According to r2SCAN+rVV10, a single Ti adatom at a close-packed step of Au(100) (remark: this method missed its lab check on metal adatoms; the adatom is metastable, as it's lower once it enters or rearranges the surface) has an adatom binding energy at the foot of the step, relative to the free atom (negative if bound) of -4.703 eV.